bare amorphous InGaZnO4, recoil ejection of O from the surface, kick along the outward normal to the O atom, which has 1 O-Zn and 2 O-Ga bonds to the surface and lies 0.90 Å below the highest atom, 1.16 nm² cell at 0 K, one trajectory after a recoil of 8.014 eV; r²SCAN molecular dynamics (remark: a learned potential made the glass); rise of the O (at 5.57 fs) 0.54 Å; rise of the O (at 11.88 fs) 1.07 Å; rise of the O (at 18.79 fs) 1.50 Å; rise of the O (at 31.23 fs) 2.02 Å; rise of the O (at 47.81 fs) 2.54 Å; rise of the O (at 68.81 fs) 3.07 Å